Calculations on Cd6S5Se (space group C2/m) with PET-MAD-S 1.6 (machine-learned potential) yield an enthalpy of formation of -0.73 eV atom⁻¹.
Calculations on cesium tellurate (Cs2TeO4) (space group I4/mmm) with MACE-MPA-0 (machine-learned potential) yield an enthalpy of formation of -1.44 eV atom⁻¹.
Calculations on KCuTe (space group P63/mmc) with DFT-LDA yield an enthalpy of formation of -0.56 eV atom⁻¹.
With DFT-LDA, we obtain for thallium hexafluorophosphate (TlPF6) (space group R-3m) an enthalpy of formation of -2.71 eV atom⁻¹.
With r2SCAN meta-GGA, we obtain for Ti3V3C2N4 (space group P3m1) an enthalpy of formation of -1.33 eV atom⁻¹.
With BEEF-vdW, we obtain for GaAl2InAs2PSb (space group Pm) an enthalpy of formation of -0.28 eV atom⁻¹.
With r²SCAN+D3(BJ), we obtain for Hf3SSe2Te3 (space group P3m1) an enthalpy of formation of -1.31 eV atom⁻¹.
Calculations on Ta2Nb2Pt (space group Cm) with r²SCAN+SOC (remark: doubtful: it includes the strain energy of another functional's geometry) yield an enthalpy of formation of -0.24 eV atom⁻¹.
Calculations on ZnAl2GeO6 (space group P-3m1) with MACE-MPA-0+D3(BJ) (machine-learned potential) yield an enthalpy of formation of -2.34 eV atom⁻¹.
Calculations on SiF3 (space group Fm-3m) with SCAN+rVV10 yield an enthalpy of formation of -2.74 eV atom⁻¹.
Calculations on CaMgGe3 (space group Pmn21) with r²SCAN+D3(BJ) yield an enthalpy of formation of -0.25 eV atom⁻¹.
Calculations on MgTiIrGa (space group F-43m) with HSE06 hybrid DFT yield an enthalpy of formation of -0.71 eV atom⁻¹.